Calculated properties

At the DLPNO-CCSD(T)/CBS//B3LYP-D4 plus ωB97M-V/SMD solvation level, the aqueous cleavage of the Si-C bond of SiF3-CH2NH2 (a cluster model of a low-k film, as made or after a plasma) by F⁻ (3 further explicit waters, etchant at 1 mol/L, associative path) (remark: this method missed its lab check) shows an activation free energy at 25 °C (largest rise from the reactants or any earlier minimum) of 116.7 kJ mol⁻¹ and a log₁₀(k_TST/s⁻¹) per bond (25 °C, [etchant] = 1 M) of -7.7. At the ωB97M-V/SMD//B3LYP-D4 level, the cleavage of the Si–Si bond in the Si cluster model Si(SiH3)(OH)2-SiH3 by HF in water (cluster-continuum, 1 added explicit waters, etchant at 1 M, addition–elimination via an adduct) (remark: this method missed its lab check) shows an activation free energy at 25 °C (largest rise from the reactants or any earlier minimum) of 88.6 kJ mol⁻¹, a log₁₀(k_TST/s⁻¹) per bond (25 °C, [etchant] = 1 M) of -2.7 and a dilute-limit log k at 25 °C (k = second-order Eyring rate constant per bond in M⁻¹ s⁻¹) of -2.7. At the ωB97M-V/SMD//B3LYP-D4 level, OH⁻-induced splitting of In(OH)2(H2O)-PH2 (InP model cluster) at its In–P bond under aqueous conditions (cluster + 6 explicit waters, 1 mol dm⁻³ etchant, competing non-lowest path, hydrolytic cleavage) (remark: this method missed its lab check; the metal has fewer neighbors than in many solids, so may react far more easily than its film; the metal may hold too few waters; ωB97M-V's barriers on metals are below measured ones) shows an activation free energy at 25 °C (largest rise from the reactants or any earlier minimum) of 111.2 kJ mol⁻¹. At the ωB97M-V/C-PCM//B3LYP-D4 level, the aqueous oxidation of the Si-H bond of Si-H at a corner of a ten-atom cage cut from silicon and capped with H, as on a (111) face (a cluster model of silicon) by H2O2 with NH3 (extra explicit H2O: 3, etchant: 1 M and preassociated, oxidation: multistep) (remark: this method missed its lab check; probably too high, as this functional overestimates saddles with a long O-O bond) shows an activation free energy at 25 °C (largest rise from the reactants or any earlier minimum) of 124.6 kJ mol⁻¹ and a log10 of the per-bond transition state theory rate in s⁻¹ at 25 °C with 1 M preformed etchant complex of -9.0. At the ωB97M-V/SMD//B3LYP-D4 level, OH⁻-induced splitting of GaCl2(H2O)-NHGa(OH)2(H2O) (GaN model cluster) at its Ga–N bond under aqueous conditions (microsolvated by 3 additional H2O, c(etchant) = 1 mol/L, bond hydrolysis) (remark: this method missed its lab check; the metal has fewer neighbors than in many solids, so may react far more easily than its film; the metal may hold too few waters; ωB97M-V's barriers on metals are below measured ones; forms with a further bridge, which can be much lower, were left out) shows an activation free energy at 25 °C (largest rise from the reactants or any earlier minimum) of 59.1 kJ mol⁻¹ and a log₁₀(k_TST/s⁻¹) per bond (25 °C, [etchant] = 1 M) of 2.4. At the ωB97M-V/C-PCM//B3LYP-D4 level, the aqueous cleavage of the Sn-O bond of Sn(OH)3-OSn(OH)2CH3 (a cluster model of a tin-oxo resist) by HF2⁻ (3 added explicit waters, c(etchant) = 1 mol/L, via initial addition of the new group to the metal) (remark: this method missed its lab check; the metal has fewer neighbors than in many solids, so may react far more easily than its film; the metal may hold too few waters; ωB97M-V's barriers on metals are below measured ones; forms with a further bridge, which can be much lower, were left out) shows an activation free energy at 25 °C (largest rise from the reactants or any earlier minimum) of 48.5 kJ mol⁻¹ and a log₁₀(k_TST/s⁻¹) per bond (25 °C, [etchant] = 1 M) of 4.3. According to LC-ωPBE-D3(BJ)/SMD//B3LYP-D4, aqueous-phase scission of the tin–oxygen bond in Sn(OH)2F-OSn(OH)3 (a molecular model for SnO2) by HCl (3 additional explicit water molecules, 1 M preassociated etchant, incoming ligand binds to the metal first) (remark: this method missed its lab check; the metal has fewer neighbors than in many solids, so may react far more easily than its film; the metal may hold too few waters; ωB97M-V's barriers on metals are below measured ones; forms with a further bridge, which can be much lower, were left out) has an activation free energy at 25 °C (largest rise from the reactants or any earlier minimum) of 50.3 kJ mol⁻¹ and a log10 of the per-bond transition state theory rate in s⁻¹ at 25 °C with 1 M preformed etchant complex of 4.0. According to r²SCAN-D4/SMD//B3LYP-D4, acid hydrolysis of the Zr–O bond in the ZrO2 cluster model Zr(OH)3-OZr(OH)3 by aqueous H3O⁺ (etchant at 1 mol/L, no additional explicit waters, hydrolysis path) (remark: this method missed its lab check; the metal has fewer neighbors than in many solids, so may react far more easily than its film; the metal may hold too few waters; with so few waters the barrier may be far off; ωB97M-V's barriers on metals are below measured ones; forms with a further bridge, which can be much lower, were left out) has an activation free energy at 25 °C (largest rise from the reactants or any earlier minimum) of 58.4 kJ mol⁻¹ and a log₁₀(k_TST/s⁻¹) per bond (25 °C, [etchant] = 1 M) of 2.6. At the LC-ωPBE-D3(BJ)/SMD//B3LYP-D4 level, the aqueous cleavage of the Si-O bond of Si-OH at a corner of the cage Si4O6, whose other corners bear H (a cluster model of SiO2) by F⁻ (extra explicit waters: 3, etchant: 1 M, mechanism: associative, path: alternative to the lowest found) (remark: this method missed its lab check) shows an activation free energy at 25 °C (largest rise from the reactants or any earlier minimum) of 124.4 kJ mol⁻¹. According to ωB97M-V/SMD//B3LYP-D4, the cleavage of the Si–Si bond in the Si cluster model Si(OH)3-SiH2F by HF in water (microsolvated by 3 extra waters, 1 mol/L etchant, associative route) (remark: this method missed its lab check) has an activation free energy at 25 °C (largest rise from the reactants or any earlier minimum) of 74.0 kJ mol⁻¹, a log₁₀(k_TST/s⁻¹) per bond (25 °C, [etchant] = 1 M) of -0.2 and a dilute-limit log k at 25 °C (k = second-order Eyring rate constant per bond in M⁻¹ s⁻¹) of -0.2. According to LC-ωPBE-D3(BJ)/SMD//B3LYP-D4, OH⁻-induced splitting of Zr(OH)F2-OZr(OH)3 (ZrO2 model cluster) at its Zr–O bond under aqueous conditions (microsolvated by 3 additional H2O, c(etchant) = 1 mol/L, bond hydrolysis) (remark: this method missed its lab check; the metal has fewer neighbors than in many solids, so may react far more easily than its film; the metal may hold too few waters; ωB97M-V's barriers on metals are below measured ones; forms with a further bridge, which can be much lower, were left out) has an activation free energy at 25 °C (largest rise from the reactants or any earlier minimum) of 61.8 kJ mol⁻¹ and a log₁₀(k_TST/s⁻¹) per bond (25 °C, [etchant] = 1 M) of 2.0. According to r²SCAN-D4/SMD//B3LYP-D4, H3O⁺-assisted cleavage of the Si–N bond by HF in water for the SiF3-N(CH3)2 cluster model of SiCN (reactants plus 3 explicit H2O, preformed etchant complex conc. 1 M, associative mechanism, alt. to lowest path found) (remark: this method missed its lab check; ωB97M-V's Si-N barriers are far below those from measured etch rates) has an activation free energy at 25 °C (largest rise from the reactants or any earlier minimum) of 70.8 kJ mol⁻¹. According to ωB97M-V/C-PCM//B3LYP-D4, aqueous In–O bond breaking by the HF2⁻ ion in a silicate of indium modeled as the cluster [In(OH)3-OSi(OH)3]⁻ (alternative path (not the lowest found) with the incoming ligand adding to the metal first, 3 extra explicit waters, 1 M etchant) (remark: this method missed its lab check; continuum solvation is poor at so high a charge; the metal has fewer neighbors than in many solids, so may react far more easily than its film; the metal may hold too few waters; ωB97M-V's barriers on metals are below measured ones; forms with a further bridge, which can be much lower, were left out) has an activation free energy at 25 °C (largest rise from the reactants or any earlier minimum) of 24.0 kJ mol⁻¹. At the ωB97M-V/SMD//B3LYP-D4 level, aqueous-phase scission of the titanium–oxygen bond in Ti(OH)2F-OTi(OH)3 (a molecular model for TiO2) by HCl (3 additional explicit water molecules, 1 M preassociated etchant, incoming ligand binds to the metal first) (remark: this method missed its lab check; a lower path may exist; the metal has fewer neighbors than in many solids, so may react far more easily than its film; the metal may hold too few waters; ωB97M-V's barriers on metals are below measured ones; forms with a further bridge, which can be much lower, were left out) shows an activation free energy at 25 °C (largest rise from the reactants or any earlier minimum) of 41.9 kJ mol⁻¹ and a log10 of the per-bond transition state theory rate in s⁻¹ at 25 °C with 1 M preformed etchant complex of 5.4. According to ωB97M-V/C-PCM//B3LYP-D4, the Si–O bond-breaking reaction of the SiO2 model cluster Si(OSiH3)(OH)F-OSiH3 with HO2⁻ (O–O bond retained) in water (microsolvated by 3 extra waters, 1 mol/L etchant, associative route) (remark: this method missed its lab check) has an activation free energy at 25 °C (largest rise from the reactants or any earlier minimum) of 61.2 kJ mol⁻¹ and a log₁₀(k_TST/s⁻¹) per bond (25 °C, [etchant] = 1 M) of 2.1. At the PBE0-D3(BJ)/SMD//B3LYP-D4 level, Si-N bond breaking by 2 HF (aqueous, Si3N4 cluster model SiH(OH)2-NHSiH3) (reactants plus 3 explicit H2O, preformed etchant complex conc. 1 M, associative mechanism) (remark: this method missed its lab check; ωB97M-V's Si-N barriers are far below those from measured etch rates) shows an activation free energy at 25 °C (largest rise from the reactants or any earlier minimum) of 47.2 kJ mol⁻¹ and a log10 of the per-bond transition state theory rate in s⁻¹ at 25 °C with 1 M preformed etchant complex of 4.5.